When the gas-phase formation of Ta(OH)2I3 and HI from Ta(OH)I4 and H2O by protonolysis is calculated with PBE0-D3(BJ)//ωB97X-D3(BJ) (remark: the same calculation in ωB97M-V missed its lab check on activation energies), the enthalpy of the singlet transition state relative to the separated reactants at 298 K is 2.1 kJ/mol.
When the gas-phase formation of Ga(PH2)F2 and HF from GaF3 and PH3 by protonolysis is calculated with ωB97M-V//ωB97X-D3(BJ) (remark: this method missed its lab check on activation energies), the enthalpy of the singlet transition state relative to the separated reactants at 298 K is 37.4 kJ/mol.
When the gas-phase formation of SiH2F2 and HCl from SiH2ClF and HF by protonolysis is calculated with PW6B95-D3(BJ)//ωB97X-D3(BJ) (remark: the same calculation in ωB97M-V missed its lab check on activation energies), the enthalpy of the singlet transition state relative to the separated reactants at 298 K is 87.9 kJ/mol.
We ran ωB97M-V//ωB97X-D3(BJ) on the gas-phase protolysis Ru(MeCp)2 + HCOOH → Ru(HCOO)(MeCp) + MeCpH (MeCpH: 1-methylcyclopentadiene) (remark: this method missed its lab check on activation energies; the saddle lies below the separated products) and found that its enthalpy of the singlet transition state relative to the separated reactants at 298 K is 177.2 kJ/mol.
When the gas-phase formation of Si(OH)4 and HCl from SiCl(OH)3 and H2O by protonolysis is calculated with CCSD(T)//ωB97X-D3(BJ) (remark: the same calculation in ωB97M-V missed its lab check on activation energies; part of the path wasn't followed, so the barrier may be higher), the enthalpy of the singlet transition state relative to the separated reactants at 298 K is 53.2 kJ/mol.
We ran r2SCAN-D4//ωB97X-D3(BJ) on Ni(dmap)2 + CH3 → Ni(CH3N(CH3)CH2CH(CH2)O)(dmap) + CH4 (gas-phase abstraction) (dmap: 1-dimethylamino-2-propoxide) (remark: the same calculation in ωB97M-V missed its lab check on activation energies) and found that its enthalpy of the doublet transition state relative to the separated reactants at 298 K is 38.5 kJ/mol.
When the gas-phase abstraction Rh(cod)Cp + F → Rh(cyclo[CH2CH2CHCHCH2CHCHCH])Cp + HF (cod: 1,5-cyclooctadiene) is calculated with PW6B95-D3(BJ)//ωB97X-D3(BJ) (remark: the same calculation in ωB97M-V missed its lab check on activation energies), the enthalpy of the doublet transition state relative to the separated reactants at 298 K is -142.9 kJ/mol.
We ran ωB97M-V//ωB97X-D3(BJ) on the gas-phase OA reaction Rh(C2H4)(acac) + H2S ⟶ RhH(C2H4)(acac)(SH) (acac: acetylacetonate) (remark: this method missed its lab check on activation energies) and found that its enthalpy of the singlet transition state relative to the separated reactants at 298 K is -91.5 kJ/mol.
When the gas-phase formation of SiHCl2N(CH3)2 and H2 from SiH2ClN(CH3)2 and HCl by protonolysis is calculated with PW6B95-D3(BJ)//ωB97X-D3(BJ) (remark: the same calculation in ωB97M-V missed its lab check on activation energies), the enthalpy of the singlet transition state relative to the separated reactants at 298 K is 118.3 kJ/mol.
We ran PW6B95-D3(BJ)//ωB97X-D3(BJ) on the gas-phase protolysis MoOCl4 + HBr → MoOBrCl3 + HCl (remark: the same calculation in ωB97M-V missed its lab check on activation energies) and found that its enthalpy of the singlet transition state relative to the separated reactants at 298 K is 32.1 kJ/mol.
When the exchange reaction Pt(CH3)2(CO)2(g) + AlH3(g) → PtH(CH3)(CO)2(g) + AlH2(CH3)(g) is calculated with r2SCAN-D4//ωB97X-D3(BJ) (remark: not checked against measurements; a lower saddle may exist), the enthalpy of the singlet transition state relative to the separated reactants at 298 K is -37.2 kJ/mol.
When the gas-phase ligand exchange NbH3F2 + SiH4 → NbH4F + SiH3F is calculated with CCSD(T)//ωB97X-D3(BJ) (remark: not checked against measurements; the saddle lies below the separated products; its basis overbinds saddles with such heavy atoms, so the barrier is probably too low), the enthalpy of the singlet transition state relative to the separated reactants at 298 K is 85.1 kJ/mol.
When the exchange reaction MoOCl3(g) + Zn(C2H5)2(g) → MoO(C2H5)Cl2(g) + Zn(C2H5)Cl(g) is calculated with PBE0-D3(BJ)//ωB97X-D3(BJ) (remark: not checked against measurements; a lower saddle may exist), the enthalpy of the doublet transition state relative to the separated reactants at 298 K is -18.5 kJ/mol.
We ran r2SCAN-D4//ωB97X-D3(BJ) on the gas-phase protolysis SiBr4 + CH3SH → SiBr3SCH3 + HBr (remark: the same calculation in ωB97M-V missed its lab check on activation energies; part of the path wasn't followed, so the barrier may be higher) and found that its enthalpy of the singlet transition state relative to the separated reactants at 298 K is 92.1 kJ/mol.
We ran ωB97M-V//ωB97X-D3(BJ) on the gas-phase ligand exchange Cu(P(CH3)3)(acac) + SiH3N(CH3)2 → Cu(N(CH3)2)(P(CH3)3) + SiH3OC(CH3)(CHC(CH3)(O)) (acac: acetylacetonate) (remark: not checked against measurements; the saddle lies below the separated products) and found that its enthalpy of the singlet transition state relative to the separated reactants at 298 K is 30.8 kJ/mol.
We ran PW6B95-D3(BJ)//ωB97X-D3(BJ) on the gas-phase ligand exchange ScBr3 + SiH2I2 → ScBr2I + SiH2BrI (remark: not checked against measurements) and found that its enthalpy of the singlet transition state relative to the separated reactants at 298 K is 3.7 kJ/mol.